Simulation summary

Hf2ZrS5Se (P3m1) / LDA (remark: doubtful: the gap is so narrow that the bands may be inverted) / directionally averaged hole effective mass (harmonic mean): 0.270 m0
MgZnSn2P4O16 (C2/m) / HSE06 / calculated energy gap: 4.8 eV
CuFeBi (P4/nmm) / HSE06 / magnetic moment: 0.9 μB per atom
Zn3PbHg2S6 (P1), in the Zn3CdHg2S6 lattice / HSE06 / mean distance to the closest neighbouring atom: 2.376 angstrom / average of the 4 shortest interatomic distances from the Pb site: 2.786 angstrom